First-principles data

r2SCAN gives Rb2BiPuO6 (space group Fm-3m) a separation of the two highest valence bands in the VBM spin channel of 0.21 eV. r2SCAN gives LaY2Ru (space group Cmcm) a Vzz at the Ru nucleus of -10.6 ×10²¹ V/m², a (Vxx − Vyy)/Vzz at the Ru site of 0.27, an absolute value of the nuclear quadrupole coupling constant of ruthenium of 118 MHz and a max. NQR freq. (Ru) of 35.0 MHz.